Simulation summary

(100) tetragonal zinc diarsenide surface [P4$_3$2$_1$2], film thickness 8.0 Å
functional: DFT-PBEsol
surface energy: 0.77 J/m²

trigonal titanium bismuth nitride (Ti$_6$Bi$_2$N) [P$\bar{3}$m1], neutral native bismuth interstitial (Bi$_{\mathrm{i}}$), 27-atom simulation cell, with respect to the elemental phases
functional: r2SCAN+D3(BJ)
formation energy: 5.24 eV

cubic Hf-Co-Al compound HfCo$_2$Al [Fm$\bar{3}$m], neutral vacant cobalt site (Va$_{\mathrm{Co}}$), supercell of 32 atoms
functional: PBEsol+DMFT
largest lasting moment of a d shell in the paramagnet: 0.411 μB
largest instantaneous moment of a d shell: 1.447 μB

cubic potassium barium tantalum oxide (KBaTa$_2$O$_6$) [Fm$\bar{3}$m], neutral native potassium interstitial (K$_{\mathrm{i}}$), supercell of 30 atoms
functional: SG4
density of states within about 0.4 eV of the Fermi level: 0.183 states/eV per atom

(100) tetragonal Mn-Au-Zn compound MnAuZn$_2$ surface [I$\bar{4}$m2], film thickness 8.0 Å
functional: DFT-HSE06
calculated band gap: 0.00 eV

tetragonal Mo-Ir-Al compound MoIr$_5$Al$_4$ [P4/mmm]
functional: DFT-PBEsol
formation energy: -0.79 eV per atom

orthorhombic ordered InP$_{0.2}$As$_{0.8}$ [Imm2]
functional: DFT-PBEsol
bulk modulus: 59 GPa

(11$\bar{2}$0) trigonal ordered Ge$_{0.5}$Si$_{2.5}$C surface [P3m1], film thickness 5.0 Å
functional: WC
work function: 5.02 eV

molybdic anhydride-II [P2$_1$/m]
functional: r2SCAN+rVV10
remark: doubtful
hole mass (harmonic mean over directions): 1.704 m_e

(100) tetragonal LaRhAsF surface [P4/nmm], film thickness 12.0 Å
functional: DFT-HSE06
remark: doubtful: the average over energy may be far from the value at the Fermi level itself, and can even change the other way
density of states within about 0.2 eV of the Fermi level: 0.208 states/eV per atom

(100) monoclinic ordered AlP$_{0.4}$As$_{0.6}$ surface [C2], film thickness 17.7 Å
functional: PET-MAD-S 1.6 (machine-learned potential)
surface energy: 1.61 J/m²

rhombohedral nickel chromium titanium oxide (NiCr$_2$TiO$_6$) [R3], neutral titanium-on-chromium antisite defect (Ti$_{\mathrm{Cr}}$) (site 1 of 2), 40-atom simulation cell, with respect to the elemental phases
functional: DFT-PBEsol
formation energy: -2.70 eV

rhombohedral indium gallium aluminum antimonide (InGa$_3$Al$_3$Sb$_7$) [R3m], silicon substitutional on antimony (Si$_{\mathrm{Sb}}$) (site 6 of 7), 1 out of 28
functional: DFT-HSE06
calculated widest gap near the Fermi level: 0.840 eV
calculated gap between filled and empty levels: 0.000 eV

CoPd3 [I4/mmm], (100) surface, 5.7 Å film
functional: DFT-r2SCAN
density of states within about 0.2 eV of the Fermi level: 0.967 states/eV per atom
spin polarisation near the Fermi level: -57.14 %
largest spin moment on one atom: 2.359 μB

tetragonal yttrium iridium copper phosphide (Y$_2$Ir$_4$CuP$_3$) [P$\bar{4}$m2], neutral vacant yttrium site (Va$_{\mathrm{Y}}$), 40-atom simulation cell, with respect to the elemental phases
functional: DFT-HSE06
remark: doubtful: it includes the strain energy of another functional's geometry
formation energy: 4.75 eV

(010) monoclinic W-Mo-Co compound W$_2$Mo$_2$Co surface [Cm], film thickness 4.7 Å
functional: DFT-r2SCAN
work function: 3.79 eV

tetragonal Mo-Co compound MoCo$_8$ [I4/mmm], neutral nitrogen interstitial defect (N$_{\mathrm{i}}$), supercell of 27 atoms
functional: DFT-HSE06
net spin moment of the cell: 49.15 μB
largest spin moment on one atom: 2.171 μB

monoclinic indium gallium aluminum antimonide (InGaAlSb$_3$) [Cm], neutral vacant gallium site (Va$_{\mathrm{Ga}}$), supercell of 36 atoms
functional: DFT-r2SCAN
mean outward shift of the defect site's first shell of neighbours: -0.224 Å
largest shift of a host atom: 0.386 Å

orthorhombic lanthanum gallium oxide [Pnma], strontium substitutional on lanthanum (Sr$_{\mathrm{La}}$), 1 out of 8
functional: DFT-PBEsol
remark: doubtful: the moment doesn't fit the electron count, so bands are partly filled on this k-mesh
net spin moment of the cell: 0.575 μB
largest spin moment on one atom: 0.036 μB

tetragonal Np-Pd-In compound Np$_2$Pd$_2$In [P4/mbm], tin substitutional on indium (Sn$_{\mathrm{In}}$), 1 out of 6
functional: DFT-HSE06
remark: not the ground state; doubtful: it includes the strain energy of another functional's geometry
substitution energy: -1.54 eV

triclinic ZnGa$_2$SSe$_3$ [P1], lithium substitutional on zinc (Li$_{\mathrm{Zn}}$), 1 out of 5
functional: DFT-HSE06
remark: doubtful: it includes the strain energy of another functional's geometry
substitution energy: 0.81 eV

cubic La-Ru-Ga compound La$_5$Ru$_3$Ga$_2$ [I2$_1$3], zinc substitutional on gallium (Zn$_{\mathrm{Ga}}$), 1 out of 8
functional: SevenNet-0 (machine-learned potential)
substitution energy: 0.63 eV

Nb8Al [Fmmm], neutral Nb-on-Al antisite, 36-atom cell
functional: DFT-HSE06
density of states within about 0.4 eV of the Fermi level: 0.915 states/eV per atom

TiSnPtS6 [R3], sheet, 2 layers
functional: r2SCAN+rVV10
hole mass (harmonic mean over directions): 0.509 m_e

monoclinic hafnium zirconium cobalt silicide (HfZrCoSi$_2$) [C2/m], (010)-oriented surface, film thickness 7.7 Å
functional: r2SCAN+rVV10
calculated band gap: 0.00 eV

Zr2TaGe6 [C222], (001) surface, 13.9 Å film
functional: HISS
calculated band gap: 0.00 eV

Cs$_2$Ga$_2$As$_2$O, film, in (110) orientation,, ≈8-Å-thick layer, indices in the ordered crystal's lattice basis
functional: HISS
calculated band gap: 2.23 eV

rhombohedral Mg-Au-Zn compound Mg$_4$Au$_2$Zn [R$\bar{3}$m], neutral gold-on-magnesium antisite defect (Au$_{\mathrm{Mg}}$) (11-fold site), 28-atom simulation cell, with respect to the elemental phases
functional: r2SCAN+D3(BJ)
formation energy: 0.22 eV

trigonal titanium iron indium nitride (Ti$_7$FeIn$_4$N$_4$) [P$\bar{3}$m1], middle pair
functional: DFT-r2SCAN
density of states within about 0.4 eV of the Fermi level: 0.527 states/eV per atom
spin polarisation near the Fermi level: -13.28 %
largest spin moment on one atom: 2.827 μB

monoclinic CsBC$_4$N$_4$ [C2/c], neutral vacant boron site (Va$_{\mathrm{B}}$), 40-atom simulation cell, with respect to the elemental phases
functional: DFT-HSE06
formation energy: 4.48 eV

triclinic Ba$_3$NiRu$_2$Ir$_3$Sb$_5$As [P1]
functional: PET-OMat-S (machine-learned potential)
shear modulus (Hill average): 23.06 GPa
Young's modulus (Hill average): 61.42 GPa
highest zone-centre vibration of the computed cell: 239.4 cm⁻¹
energy of mixing from Ba3NiRu2Ir3As6 and Ba3NiRu2Ir3Sb6 in the F222 structure: 3.548 meV/atom
Poisson's ratio (Hill average): 0.332
longitudinal speed of sound in a polycrystal: 3.250 km/s

HfSHBr, tantalum substitutional on hafnium (Ta$_{\mathrm{Hf}}$) in a sheet, 1 out of 9
functional: DFT-r2SCAN
net spin moment of the cell: 1 μB
largest spin moment on one atom: 0.583 μB